PBE predicts that CoAg2Al [P3m1] (at 10 GPa) has a net spin moment of 0.19 μ_B/atom.
PBEsol predicts that HfCrO2 [P321] has a net spin moment of 0.54 μ_B/atom.